Crystal & Space group & Theory & Result \\
\hline
monoclinic Mg$_5$NiO$_6$ (magnesium nickel oxide) & C2/m, monoclinic & r2SCAN+U & shortest Mg–O distance 2.09 Å; shortest Ni–O distance 2.11 Å \\
orthorhombic chrome carbide & - & r2SCAN meta-GGA & phonon contribution to the Helmholtz free energy (T = 50 K) 71 meV atom⁻¹; phonon contribution to the Helmholtz free energy (T = 100 K) 70 meV atom⁻¹; phonon contribution to the Helmholtz free energy (T = 200 K) 64 meV atom⁻¹; phonon contribution to the Helmholtz free energy (T = 298 K) 51 meV atom⁻¹; phonon contribution to the Helmholtz free energy (T = 600 K) -24 meV atom⁻¹; phonon contribution to the Helmholtz free energy (T = 1000 K) -179 meV atom⁻¹ \\